Computed values

When perovskite CaTiO3 with 1 La for Ca and 1 K for Ca in 8 formula units (lowest arrangement found, stress-free, space group R3, pseudocubic axes a ≤ b ≤ c) is calculated with r2SCAN+rVV10 (remark: this method missed its lab check; the perovskite cell's tilts and polarity may come from its cation order; the cell is polar, so this may be a frozen ferroelectric's response), the ω_soft (E ∥ a) is 52 cm-1, the ω_soft (E ∥ b) is 52 cm-1, the soft-mode frequency ωs in the c direction is 52 cm-1, the soft-mode dielectric strength normalised to the sum over all polar phonons (E ∥ a) is 0.65, the proportion of the ionic dielectric response along b arising from the soft phonon is 0.65 and the soft-mode share of the c-axis lattice permittivity is 0.65.
When the product complex of the gas-phase protolysis Sc(Me-amd)Cp2 + HCOOH → Sc(HCOO)Cp2 + HMe-amd (singlet; HMe-amd: N,N'-dimethylacetamidine, Me-amd: N,N'-dimethylacetamidinate) is calculated with PW6B95-D3(BJ)//ωB97X-D3(BJ) (remark: not checked against measurements), the ΔH(298 K) relative to separated reactants is -117.1 kJ/mol.
We ran r2SCAN+rVV10 on a gain peak (mostly the symmetric P-H stretch of PH2 bonded to Si) in the infrared difference spectrum (after less before, reacting groups only, field normal to the surface, 20 cm-1 line width) of the step PH3(g) → PH2* + H* (at an adatom and the nearest rest atom (bare Si and bare Si)) on clean Si(111) surface in its 2×2 reconstruction with adatoms (1.5 nm² cell) (remark: not checked against measurements; the product may have lower forms) and found that its per-cell gain in infrared absorption intensity, given as that of one equally tall line is 3.9 km/mol.
When an O atom (bonded to 3 In and 1 Ga at 1.84 to 2.32 Å) in a-In-Ga-O (cation ratio In:Ga = 1:1) (defect-free, quenched sample 7) is calculated with LAK on r2SCAN geometries (remark: such values missed their lab check; a learned potential made the glass), the ¹⁷O quadrupole coupling C_Q (eQV_zz/h) is -1.87 MHz.
When a NH-decorated O vacancy near the interface of amorphous SiO2 on a β-Ga2O3(-201) substrate (1.0 Å into the β-Ga2O3 from interface 1) is calculated with DFT (r2SCAN) (remark: one site in one model; the passivant doesn't stay bonded at the defect; this method missed its lab check), the length of the O-H bond, charge 0 is 0.965 Å, the harmonic O-H stretch wavenumber, charge state 0 is 3785 cm-1, the anharmonic O-H stretch wavenumber, charge state 0 is 3620 cm-1, the harmonic ω(O-D) at charge state 0 is 2755 cm-1 and the O-D local vibrational mode (LVM) frequency with anharmonic correction, charge state 0 is 2667 cm-1.
We ran RPBE on a single indium adatom on a bare NiAl(110) surface (remark: the same calculation in r2SCAN+rVV10 missed its lab check on barriers) and found that its hopping barrier along the easiest diffusion direction is 0.010 eV and its hopping barrier in the direction with the second-lowest diffusion barrier is 0.266 eV.
We ran optB86b-vdW on WSSe (S-W-Se upward) sliding atop WSSe (Se-W-S upward) from AbA BcB to AbA CaC stacking (at +4% biaxial strain, sites lettered from the bottom, anions in capitals) (remark: not checked against measurements; sensitive to the choice of valence shells) and found that its interlayer binding energy is 24.35 meV Å⁻², its energy barrier for interlayer sliding is 18.18 meV per unit cell, its energy barrier per unit area for interlayer sliding is 1.859 meV Å⁻² and its maximum interfacial shear stress between the sliding layers is 485 MPa.
When an O atom (of a hydroxyl; neighbours Ga at 1.95 Å (which has 4 O), In at 2.23 Å (6 O); H at 0.982 Å; 0.98 Å from the defect) at an O vacancy holding two H (charge +2; as one H on metal and a hydroxyl; the missing O was bonded to 1 In and 2 Ga; nearest metals Ga at 1.8 Å, Ga at 1.9 Å, In at 2.3 Å, Ga at 3.1 Å and Ga at 3.3 Å) in amorphous In-Ga oxide (In:Ga = 1:5) is calculated with DFT (r2SCAN) (remark: such values missed their lab check; a learned potential made the glass; the sign means little, as η is near 1), the ¹⁷O quadrupole coupling C_Q (eQV_zz/h) is 5.59 MHz and the electric-field-gradient (EFG) asymmetry η is 0.85.
When an O atom (bonded to 1 H at 0.97 Å, 1 Zn at 2.02 Å, 1 In at 2.18 Å and 1 Hf at 2.30 Å; bonded to the added H; 0.1 Å into the amorphous InGa3Zn2O8 from the interface) at a Ga vacancy with added H (charge +1; spin moment 1 μB; 1.4 Å into the amorphous InGa3Zn2O8 from the interface) in a stack of amorphous HfO2 on amorphous InGa3Zn2O8 is calculated with PBEsol ΔSCF on HSE06 geometries (remark: atoms' shifts narrowly missed their lab check; one small model of the interface; the mean of any spin-split line; includes a wider rearrangement of the stack; atoms move off their sites; the passivant doesn't stay bonded at the defect), the O 1s core-level shift relative to the same atom in the defect-free structure is 2.06 eV.
We ran r2SCAN+rVV10 on the reaction Y-O + NH3 → Y-NH2 + H-O of one molecule with one Y-O bond in vitreous Y2O3 (at one 2.33 Å bond picked for a low product, with the attacked Y bonded to 7 O, and the leaving O to 4 Y at angles of 103°, 132° and 139° to the bond) (remark: a learned potential made the glass; other bonds change too; includes a lasting rearrangement of the glass) and found that its ΔZPE of the pre-reaction complex (vs. free molecule + bare glass) is 0.11 eV, its zero-point energy correction to the transition-state energy relative to the free gas and the empty glass is -0.03 eV and its ZPE(products) − ZPE(free reactant molecule) − ZPE(empty glass) is 0.08 eV.
We ran PBEsol on r2SCAN geometries on Rh replacing Zr (Rh_Zr) in ZrSi2 (zirconium disilicide) in No. 63 (rich limits set by the pure elements or spontaneous vacancies, ignoring other compounds) (remark: not checked against measurements) and found that its defect formation energy of dissolved Rh, Zr-rich chemical potentials, bulk Rh reference is 2.23 eV and its defect formation energy of dissolved Rh, Si-rich chemical potentials, bulk Rh reference is -0.05 eV.
We ran r2SCAN+rVV10 on the etch step (*O)2SiCl2 + HCl(g) → (*O)SiCl3 + *OH (HCl breaking the Si-O back bond; once the site has reacted with 1 HCl) on α-cristobalite SiO2(101) with 4.9 single silanols per nm² (1.63 nm² cell) and found that its pre-reaction highest occupied energy level of the slab with respect to vacuum is -8.18 eV, its vacuum-referenced lowest unoccupied eigenvalue of the slab prior to the step is -1.59 eV and its transition-state shift in the cell's outward dipole moment, referenced to the surface before the step is -0.14 e Å.
We ran RPBE on rescaled r2SCAN geometries on the C-C pair (interstitial C) in RuAl (ruthenium aluminide) in No. 221 (CsCl type structure, 108-site supercell, 3.06 Å apart, sharing 2 host neighbours, each C beside 2 Al and 4 Ru) (remark: not checked against measurements) and found that its binding energy of the complex (positive if association is favoured) is -0.196 eV.
We ran HSE06 ΔSCF on r2SCAN geometries on an O atom (neighbours Ga at 1.81 Å (which has 4 O), Ga at 2.01 Å (4 O), In at 2.11 Å (4 O); 2.4 Å from the defect) at interstitial H (charge -1; as H on metal; nearest metals Ga at 1.6 Å, In at 2.2 Å, Zn at 2.6 Å, Zn at 2.7 Å and Ga at 3.6 Å) in amorphous mixed oxide of indium, gallium and zinc in the atomic proportions 1:1:2 (remark: not checked against measurements; a learned potential made the glass; usually not the lowest form at this charge; includes a lasting rearrangement of the glass; without the cell's charged background, about 0.2 eV higher per unit of positive charge) and found that its O 1s core-level binding energy shift relative to the O average in the defect-free film is 0.01 eV.
When the reaction CH3CH2I* → CH2CH2I* + H* on Mo(110) precovered with 10.7 F per nm² (1.12 nm² cell) is calculated with RPBE//rev-vdW-DF2 (remark: not checked against measurements; the layer rearranges into a higher form than its reference, and a lower one may exist; an adsorbed state may be short-lived; the layer has a lower arrangement that the search missed), the energy of reaction with all species adsorbed separately is 0.25 eV.
When TiAl (titanium aluminide) in No. 123 (L10 structure, in uniaxial strain normal to (100), lateral lattice held) is calculated with RPBE (remark: past the first instability in r2SCAN), the true stress σ at a tensile strain of 21% is 20.7 GPa, the true stress σ at a tensile strain of 24% is 21.2 GPa, the true stress σ at a tensile strain of 27% is 21.3 GPa, the true stress σ at a tensile strain of 30% is 21.2 GPa and the true stress σ at a tensile strain of 33% is 20.8 GPa.
We ran RPBE on rescaled r2SCAN geometries on B trapped at a vacancy in Au (gold) in No. 225 (vacancies in equilibrium, under 1 bar each of B2H6 and H2, if no compound forms) (remark: not checked against measurements) and found that its log10 of the boron solubility (atoms per host atom) at 100 °C is -19.0, its log10 of the boron solubility (atoms per host atom) at 400 °C is -7.8 and its log10 of the boron solubility (atoms per host atom) at 800 °C is -2.5.
When the reaction IrF6* → IrF5* + F* on Ir(211) precovered with 6.4 CH3 per nm² (1.09 nm² cell) is calculated with optB88-vdW//rev-vdW-DF2 (remark: the same calculation in rev-vdW-DF2 missed its lab check on clean surfaces' barriers), the forward activation barrier from the adsorbed reactant is 0.34 eV and the transition-state energy relative to the gas-phase reactant is -2.38 eV.
We ran DFT (r2SCAN) on Sb replacing La (Sb_La) in hexagonal lanthanum oxide (net spin 0 μB at charge +2 and 1 μB at charge +1, in a metastable form at charge +1) (remark: one charge is never the lowest (negative U); one vibration describes it poorly; the host also self-traps holes; from an extrapolated curve; such barriers missed their lab check, and real ones can be far lower) and found that its classical h⁺ capture barrier (CCD curve crossing, q_initial = +1) is 0.03 eV and its Marcus barrier height for hole trapping at the defect with charge +1 is 0.05 eV.
We ran BEEF-vdW + harmonic transition-state theory on rescaled rev-vdW-DF2 geometries and vibrations on inward diffusion of O at the Si-terminated C49-TiSi2(021) surface (axes a < c < b, the most weakly bound atom of an adsorbed layer of 9.8 O atoms/nm² (8 per cell), with the others left on the surface, from its most stable site up to 2.37 Å deep to that 2.37 to 4.73 Å deep) (remark: not checked against measurements; the real surface would probably be partly covered by its own adatoms; the layer reconstructs the surface, and other reconstructions may be lower; a whole plane shifted sideways, so it may depend on the slab's size; metastable, as a structure with another adatom moved lies over 1 eV lower) and found that its rate constant at 200 °C expressed as log₁₀(k/s⁻¹) is -5.6, its rate constant at 300 °C expressed as log₁₀(k/s⁻¹) is -2.3 and its rate constant at 400 °C expressed as log₁₀(k/s⁻¹) is 0.0.
When an O atom (bonded to 2 Ga and 1 Zn; 3.33 Å from the defect) at interstitial H (charge -1; as H on metal; nearest metals Ga at 1.6 Å, Ga at 2.5 Å, Zn at 2.6 Å, Ga at 2.9 Å and Ga at 3.1 Å) in amorphous Ga-Zn oxide (Ga:Zn = 2:1) is calculated with LAK on r2SCAN geometries (remark: such values missed their lab check; a learned potential made the glass; usually not the lowest form at this charge), the ¹⁷O quadrupole coupling C_Q (eQV_zz/h) is 5.44 MHz.
When a Mn interstitial (Mn_i) in ordered In0.75Al0.25As in No. 215 (an ordered alloy, with the pure elements as reservoirs) is calculated with r2SCAN+rVV10 with HSE06 band edges (remark: a lower state may be missing; not checked against measurements), the formation energy with the Fermi level at midgap is 0.43 eV and the stable charge state q at midgap EF is 2 e.
We ran r2SCAN on HSE06 geometries on a Be–N defect pair (Be_Si–N_C) in 4H-silicon carbide (4H polytype, charge 0, spin 1/2, on the hexagonal site of C and the hexagonal site of Si, about Cs symmetry, nucleus: Si with 4 C at 1.86 to 1.91 Å, 1.86 Å from the atom with the most spin, mean of 2 alike) (remark: the isotropic part lacks core polarization) and found that its ²⁹Si isotropic hyperfine coupling constant is 23.4 MHz and its b(²⁹Si) (A∥ = a + 2b) is -1.15 MHz.
When Ni replacing Mo (Ni_Mo) in hexagonal molybdenum ditelluride is calculated with r2SCAN+rVV10 with HSE06 band edges (remark: a further charge may be stable; this method missed its lab check), the lowest charge state that is stable is -1 e.